formula & case & method & remark & result \\
\hline
vacancy-compensated Y-doped Pca2₁ ZrO2, Y on 12.5% of cation sites and vacancies on 3.12% of O sites & (001) film at +2% biaxial strain, one quasi-random Zr28Y4O62 cell, single domain, axis 1 the long one and 3 along the polarization as counted from fluorite & r²SCAN+rVV10 & not checked against measurements; a more distorted form of the stress-free polar phase is lower & piezoelectric stress coefficient e33 -1.71 C/m2; piezoelectric stress coefficient e31 -1.79 C/m2; piezoelectric stress coefficient e32 -1.51 C/m2; piezoelectric stress coefficient e15 -0.26 C/m2; piezoelectric stress coefficient e24 0.57 C/m2 \\
polar orthorhombic HfO2 doped with 6.25% Al (cation-site basis) with both compensating (1.56%) and uncompensated (1.56%) vacancies on the O sites & stress-free, one quasi-random Hf30Al2O62 cell, single domain, axis 1 the long one and 3 along the polarization as counted from fluorite & r²SCAN+rVV10 & not checked against measurements & piezoelectric stress coefficient e33 -1.51 C/m2; piezoelectric stress coefficient e31 -1.87 C/m2; piezoelectric stress coefficient e32 -1.40 C/m2; piezoelectric stress coefficient e15 -0.45 C/m2; piezoelectric stress coefficient e24 0.72 C/m2 \\
polar orthorhombic (Pca21) ZrO2 with Er on 6.25% of the cation sites and compensating vacancies on 1.56% of the O sites & stress-free, one quasi-random Zr30Er2O63 cell, single domain, axis 1 the long one and 3 along the polarization as counted from fluorite & r²SCAN+rVV10 & not checked against measurements & piezoelectric stress coefficient e33 -1.50 C/m2; piezoelectric stress coefficient e31 -1.24 C/m2; piezoelectric stress coefficient e32 -1.78 C/m2; piezoelectric stress coefficient e15 -0.17 C/m2; piezoelectric stress coefficient e24 0.71 C/m2 \\
vacancy-compensated Ba-doped Pca2₁ Hf0.5Zr0.5O2, Ba on 3.12% of cation sites and vacancies on 1.56% of O sites & (001) film at +2% biaxial strain, one quasi-random Zr16Hf15BaO63 cell, single domain, axis 1 the long one and 3 along the polarization as counted from fluorite & r²SCAN+rVV10 & not checked against measurements & piezoelectric stress coefficient e33 -2.14 C/m2; piezoelectric stress coefficient e31 -3.09 C/m2; piezoelectric stress coefficient e32 -2.19 C/m2; piezoelectric stress coefficient e15 -0.60 C/m2; piezoelectric stress coefficient e24 0.40 C/m2 \\
Pca2₁ ZrO2 with 6.25% Y on cation sites and compensating vacancies on 1.56% of O sites, dopants filling adjacent cation planes perpendicular to the b axis in turn & stress-free, Zr30Y2O63 cell, single domain, axis 1 the long one and 3 along the polarization as counted from fluorite & LDA & not checked against measurements & piezoelectric stress coefficient e33 -1.87 C/m2; piezoelectric stress coefficient e31 -0.88 C/m2; piezoelectric stress coefficient e32 -1.77 C/m2; piezoelectric stress coefficient e15 -0.10 C/m2; piezoelectric stress coefficient e24 0.77 C/m2 \\
erbium-doped wurtzite GaN (4.17% of cation sites) & stress-free, one quasi-random Ga46Er2N48 cell, single domain & r²SCAN & not checked against measurements & piezoelectric stress coefficient e33 0.82 C/m2; piezoelectric stress coefficient e31 -0.43 C/m2; piezoelectric stress coefficient e15 -0.29 C/m2; effective thin-film piezoelectric coefficient e31,f -0.65 C/m2 \\
cation–anion codoped Pca2₁ Hf0.5Zr0.5O2 (Y on 6.25% of cation sites, F on 3.12% of anion sites) & stress-free, one quasi-random Hf15Zr15Y2O62F2 cell, single domain, axis 1 the long one and 3 along the polarization as counted from fluorite & PBEsol & not checked against measurements & piezoelectric stress coefficient e33 -1.36 C/m2; piezoelectric stress coefficient e31 -1.46 C/m2; piezoelectric stress coefficient e32 -1.52 C/m2; piezoelectric stress coefficient e15 -0.24 C/m2; piezoelectric stress coefficient e24 0.70 C/m2 \\
Mg and Sn co-doped wurtzite AlN (12.5% and 12.5% of cation sites, respectively) & stress-free, one quasi-random Al36Mg6Sn6N48 cell, single domain & r²SCAN & not checked against measurements & piezoelectric stress coefficient e33 1.57 C/m2; piezoelectric stress coefficient e31 -0.62 C/m2; piezoelectric stress coefficient e15 -0.34 C/m2; effective thin-film piezoelectric coefficient e31,f -1.12 C/m2 \\
vacancy-compensated Sr-doped Pca2₁ HfO2, Sr on 6.25% of cation sites and vacancies on 3.12% of O sites & (001) film at +2% biaxial strain, one quasi-random Hf30Sr2O62 cell, single domain, axis 1 the long one and 3 along the polarization as counted from fluorite & LDA & not checked against measurements & piezoelectric stress coefficient e33 -1.93 C/m2; piezoelectric stress coefficient e31 -2.01 C/m2; piezoelectric stress coefficient e32 -1.77 C/m2; piezoelectric stress coefficient e15 -0.48 C/m2; piezoelectric stress coefficient e24 0.38 C/m2 \\
Sr and Si co-doped wurtzite AlN (12.5% and 12.5% of cation sites, respectively) & stress-free, one quasi-random Al36Sr6Si6N48 cell, single domain & r²SCAN+rVV10 & not checked against measurements & piezoelectric stress coefficient e33 1.06 C/m2; piezoelectric stress coefficient e31 -0.42 C/m2; piezoelectric stress coefficient e15 -0.37 C/m2; effective thin-film piezoelectric coefficient e31,f -0.75 C/m2 \\
Zn and Ta co-doped wurtzite AlN (4.17% and 2.08% of cation sites, respectively) & stress-free, one quasi-random Al45Zn2TaN48 cell, single domain & LDA & not checked against measurements & piezoelectric stress coefficient e33 1.70 C/m2; piezoelectric stress coefficient e31 -0.66 C/m2; piezoelectric stress coefficient e15 -0.36 C/m2; effective thin-film piezoelectric coefficient e31,f -1.22 C/m2 \\
lanthanum-doped wurtzite Al0.75Sc0.25N (12.5% of cation sites) & stress-free, one quasi-random Al30Sc12La6N48 cell, single domain & HSE06 & not checked against measurements & piezoelectric stress coefficient e33 2.21 C/m2; piezoelectric stress coefficient e31 -0.71 C/m2; piezoelectric stress coefficient e15 -0.43 C/m2; effective thin-film piezoelectric coefficient e31,f -1.88 C/m2 \\
polar Pca2₁ orthorhombic Hf0.5Zr0.5O2 & (111) film at -1% biaxial strain, one quasi-random Hf16Zr16O64 cell, single domain, axis 1 the long one and 3 along the polarization as counted from fluorite & LDA & not checked against measurements & piezoelectric stress coefficient e33 -1.81 C/m2; piezoelectric stress coefficient e31 -1.09 C/m2; piezoelectric stress coefficient e32 -1.56 C/m2; piezoelectric stress coefficient e15 -0.14 C/m2; piezoelectric stress coefficient e24 0.75 C/m2 \\
wurtzite Al0.75Sc0.25N with Y on 16.7% of the cation sites & stress-free, one quasi-random Al28Sc12Y8N48 cell, single domain & HSE06 & not checked against measurements & piezoelectric stress coefficient e33 2.56 C/m2; piezoelectric stress coefficient e31 -0.75 C/m2; piezoelectric stress coefficient e15 -0.29 C/m2; effective thin-film piezoelectric coefficient e31,f -2.48 C/m2 \\
Zn and Nb co-doped wurtzite GaN (8.33% and 4.17% of cation sites, respectively) & stress-free, one quasi-random Ga42Zn4Nb2N48 cell, single domain & PBEsol & not checked against measurements & piezoelectric stress coefficient e33 0.83 C/m2; piezoelectric stress coefficient e31 -0.41 C/m2; piezoelectric stress coefficient e15 -0.27 C/m2; effective thin-film piezoelectric coefficient e31,f -0.65 C/m2 \\
Ca and Hf co-doped wurtzite AlN (16.7% and 16.7% of cation sites, respectively) & (0001) film at +2% biaxial strain, one quasi-random Al32Ca8Hf8N48 cell, single domain & LDA & not checked against measurements & piezoelectric stress coefficient e33 2.58 C/m2; piezoelectric stress coefficient e31 -0.62 C/m2; piezoelectric stress coefficient e15 -0.21 C/m2; effective thin-film piezoelectric coefficient e31,f -2.37 C/m2 \\